DFT results

(001)-oriented Sc2N surface [I41/amd], slab thickness = 4.7 Å | SCAN+rVV10 | work function φ 2.83 eV
Ta8Pd, (100) thin film, t ≈ 10 Å, outermost Ta atoms replaced with Ti | PBEsol | work function φ 3.37 eV